| Formula | Symmetry | Method | Theoretical band gap [eV] |
|---|---|---|---|
| Ge2 N4 Sn1 | R3m | HSE06 hybrid DFT | 1.88 |